DFT results

antifluorite Li2Te, (111) facet, thickness t = 11.3 Å; GGA-PBE; surface energy σ 0.22 J/m^2
YNiC2 (Amm2), (010) surface, 6.7 Å film; MACE-MPA-0 (machine-learned potential); surface energy σ 2.16 J/m^2
Li2AgP (No. 194); LDA (VWN); theoretical band gap Eg 0.00 eV
InAlAsSb (Pmm2); GGA-PBE; V/N 29.5 Å3/atom